Within MGGAC, rhombohedral AlAsSZn (R3m, #160) is found to have a harmonic mean of the directional hole effective masses of 0.367 m_0. cubic PbSr2 (Fm-3m, #225) was studied in r2SCAN meta-GGA, where its harmonic mean of the directional hole effective masses equals 0.542 m_0, its Hill-averaged shear modulus GH equals 16.67 GPa, its Young's modulus (Voigt–Reuss–Hill average) equals 40.98 GPa, its elastic stiffness constant C11 equals 54.48 GPa and its elastic stiffness constant C12 equals 10.59 GPa. monoclinic Ag4Au2NaRbS4 (C2/m, #12) was studied in DFT (PBEsol), where its harmonic mean of the directional hole effective masses equals 0.479 m_0, its Hill-averaged shear modulus GH equals 7.12 GPa, its Young's modulus (Voigt–Reuss–Hill average) equals 18.56 GPa, its largest normal-mode wavenumber at the simulation cell's Brillouin-zone center equals 358.0 cm⁻¹, its Poisson's ratio νH in the Hill approximation equals 0.304 and its polycrystalline longitudinal sound velocity equals 2.099 km s⁻¹. Within HSE06 hybrid DFT, cubic ILi6NO5 (F-43m, #216) (remark: doubtful) is found to have a harmonic mean of the directional hole effective masses of 2.777 m_0. Within r²SCAN+D3(BJ), monoclinic Au2MgO4Si (C2/m, #12) is found to have a harmonic mean of the directional hole effective masses of 0.466 m_0. Within r2SCAN meta-GGA, CuGeNO (Pmc21) (remark: doubtful) is found to have a harmonic mean of the directional hole effective masses of 1.112 m_0. Within r²SCAN+rVV10, rhombohedral CaS2Se2Zn3 (R3m, #160) is found to have a harmonic mean of the directional hole effective masses of 0.656 m_0. Within DFT (PBEsol), tetragonal Al2CS (P-4m2, #115) is found to have a harmonic mean of the directional hole effective masses of 0.451 m_0, a Hill-averaged shear modulus GH of 66.89 GPa, a Young's modulus (Voigt–Reuss–Hill average) of 168.8 GPa, an elastic stiffness constant C11 of 246.1 GPa and an elastic stiffness constant C12 of 25.81 GPa. Within r2SCAN meta-GGA, BaGaNbO5 (C2/c) is found to have a harmonic mean of the directional hole effective masses of 2.856 m_0 and a largest normal-mode wavenumber at the simulation cell's Brillouin-zone center of 869.3 cm⁻¹. Within SCAN+rVV10, Ba5OSe4 (Immm) is found to have a harmonic mean of the directional hole effective masses of 0.591 m_0. Within MS1, orthorhombic Br2Cl2Li2Mg (Cmmm, #65) (remark: doubtful) is found to have a harmonic mean of the directional hole effective masses of 1.013 m_0. Within DFT (PBEsol), orthorhombic AsGa2O8Ta (Cmmm, #65) is found to have a harmonic mean of the directional hole effective masses of 1.710 m_0, a Hill-averaged shear modulus GH of 106.8 GPa, a Young's modulus (Voigt–Reuss–Hill average) of 273.4 GPa, a Poisson's ratio νH in the Hill approximation of 0.279 and a polycrystalline longitudinal sound velocity of 7.028 km s⁻¹. rhombohedral Hf3S5Se (R3, #146) was studied in rVV10, where its harmonic mean of the directional hole effective masses equals 0.670 m_0, its Hill-averaged shear modulus GH equals 24.78 GPa, its Young's modulus (Voigt–Reuss–Hill average) equals 61.19 GPa, its elastic stiffness constant C11 equals 133.0 GPa and its elastic stiffness constant C12 equals 26.35 GPa. Within DFT (PBEsol), triclinic BiBr5IInRb2 (P1, #1) is found to have a harmonic mean of the directional hole effective masses of 0.184 m_0, a Hill-averaged shear modulus GH of 4.60 GPa, a Young's modulus (Voigt–Reuss–Hill average) of 12.49 GPa, a Poisson's ratio νH in the Hill approximation of 0.356 and a polycrystalline longitudinal sound velocity of 2.203 km s⁻¹. monoclinic Br2Cl4InRbSn (C2, #5) was studied in DFT (PBEsol), where its harmonic mean of the directional hole effective masses equals 3.247 m_0 and its largest normal-mode wavenumber at the simulation cell's Brillouin-zone center equals 238.5 cm⁻¹. monoclinic K2Se4SnTh (P2/m, #10) was studied in WC, where its harmonic mean of the directional hole effective masses equals 0.567 m_0. monoclinic Li2Nb3O16Ta3 (C2, #5) was studied in r2SCAN meta-GGA, where its harmonic mean of the directional hole effective masses equals 1.883 m_0, its largest normal-mode wavenumber at the simulation cell's Brillouin-zone center equals 903.8 cm⁻¹ and its ΔE_mix vs. C2/c LiTa3O8 and C2/c LiNb3O8 equals 0.600 meV atom⁻¹. orthorhombic Ag2Cl3K (Immm, #71) was studied in DFT-LDA, where its harmonic mean of the directional hole effective masses equals 0.933 m_0. Within r2SCAN meta-GGA, monoclinic SSe2TeZn4 (Cm, #8) is found to have a harmonic mean of the directional hole effective masses of 0.331 m_0, a largest normal-mode wavenumber at the simulation cell's Brillouin-zone center of 287.2 cm⁻¹ and a ΔE_mix vs. Cm Zn4S3Te and Cm Zn4Se3Te of 5.559 meV atom⁻¹. Au3VTe4 (P-43m) was studied in DFT (PBEsol), where its harmonic mean of the directional hole effective masses equals 0.271 m_0, its Hill-averaged shear modulus GH equals 12.86 GPa, its Young's modulus (Voigt–Reuss–Hill average) equals 33.32 GPa, its elastic stiffness constant C11 equals 45.24 GPa and its elastic stiffness constant C12 equals 18.16 GPa. Within DFT (PBEsol), hexagonal BrF2Rb (P63/mmc, #194) is found to have a harmonic mean of the directional hole effective masses of 2.689 m_0, an elastic stiffness constant C11 of 21.10 GPa, an elastic stiffness constant C12 of 11.63 GPa, an elastic stiffness constant C13 of 13.03 GPa and an elastic stiffness constant C33 of 23.19 GPa. rhombohedral Mg3O6Sc2 (R3m, #160) was studied in r2SCAN meta-GGA, where its harmonic mean of the directional hole effective masses equals 1.412 m_0. Within r2SCAN meta-GGA, La3InS6 (R3) (remark: doubtful) is found to have a harmonic mean of the directional hole effective masses of 2.079 m_0. Within DFT (PBEsol), monoclinic AgBSSe (Cc, #9) is found to have a harmonic mean of the directional hole effective masses of 0.650 m_0, a Hill-averaged shear modulus GH of 15.23 GPa, a Young's modulus (Voigt–Reuss–Hill average) of 38.68 GPa, a largest normal-mode wavenumber at the simulation cell's Brillouin-zone center of 779.6 cm⁻¹, a ΔE_mix vs. C2/c AgBS2 and C2/c AgBSe2 of 0.434 meV atom⁻¹ and a Poisson's ratio νH in the Hill approximation of 0.270.